Computed values

Q: What does r2SCAN+rVV10 give for an unsupported 8-cation-layer Hf₀.₅Zr₀.₅O₂ (-111) slab cleaved from the monoclinic P21/c phase (alternating Hf and Zr planes, in-plane lattice parameters relaxed, as-cut areas used, clean surfaces) (remark: not checked against measurements)?
A: The spacing between cation layers 1 and 2 (counted from the face with the higher vacuum level) is 3.170 Å, the spacing between cation layers 2 and 3 (counted from the face with the higher vacuum level) is 3.162 Å, the spacing between cation layers 3 and 4 (counted from the face with the higher vacuum level) is 3.161 Å, the spacing between cation layers 4 and 5 (counted from the face with the higher vacuum level) is 3.161 Å, the spacing between cation layers 5 and 6 (counted from the face with the higher vacuum level) is 3.162 Å and the spacing between cation layers 6 and 7 (counted from the face with the higher vacuum level) is 3.164 Å.

Task: estimate the r2SCAN+rVV10 result for an isolated slab with 6 metal-atom layers built from bulk ferroelectric Pca21 ZrO₂ in the (010) orientation (polar axis along c, each face with 1 × (2 N substituted for 3 O) per 27 Å² surface cell) (remark: not checked against measurements).
Answer: spacing between cation layers 1 and 2 (counted from the surface, mean of both faces) 2.123 Å, spacing between cation layers 2 and 3 (counted from the surface, mean of both faces) 2.701 Å and spacing between cation layers 3 and 4 (counted from the surface, mean of both faces) 2.336 Å

Q: What does r2SCAN+rVV10 give for an unsupported r-HfO₂(111) film (R3, 5 cation layers) (indexed on a 5.1 × 5.1 × 5.1 Å cell, with 4 H2O taken up on each face per 44 Å² cell, faces named by its polarization as cut) (remark: not checked against measurements; the film left that phase as it relaxed, and what it became depends on the search)?
A: The spacing between cation layers 1 and 2 (counted from the polarization's positive face) is 3.110 Å, the spacing between cation layers 2 and 3 (counted from the polarization's positive face) is 3.124 Å, the spacing between cation layers 3 and 4 (counted from the polarization's positive face) is 3.117 Å and the spacing between cation layers 4 and 5 (counted from the polarization's positive face) is 3.112 Å.